Computed values

MoMnB2 (Pmmn); r2SCAN meta-GGA; calculated band gap 0.00 eV